bulk NiO (space group Fm-3m), etch reaction NiO(s) + 2 HCl(g) + 2 NMe3(g) → NiCl2(NMe3)2(g) + H2O(g); ωB97M-V//r2SCAN+rVV10 (remark: only r2SCAN+rVV10 has a lab check's verdict); overall reaction energy, normalised to the number of atoms removed -1.62 eV
ScF3(100) at its fivefold site, reaction Sc* + 3 F* + 2 CH4(g) → Sc vacancy + ScF(CH3)2(g) + 2 HF(g) at a top Sc atom (originally bonded to 5 F), 1.62 nm² cell; HSE06-D3(BJ)//r2SCAN+rVV10 (remark: r2SCAN+rVV10 missed its lab check on which materials etch; the vacancy's form may be peculiar to r2SCAN+rVV10); overall reaction energy, normalised to the number of atoms removed 10.96 eV
crystalline ZrF$_4$ (space group C2/c), etch reaction ZrF4(s) + NH3(g) → ZrF4(NH3)(g); ωB97M-V//r2SCAN+rVV10 (remark: only r2SCAN+rVV10 has a lab check's verdict); overall reaction energy, normalised to the number of atoms removed 1.57 eV
HfF4(100) with one added HfF4 unit, reaction Hf* + 4 F* + 3 Hhfac(g) → HfF(hfac)3(g) + 3 HF(g) at the added Hf atom (originally bonded to 6 F), 1.52 nm² cell; RPBE//r2SCAN+rVV10 (remark: r2SCAN+rVV10 missed its lab check on which materials etch); overall reaction energy, normalised to the number of atoms removed 0.70 eV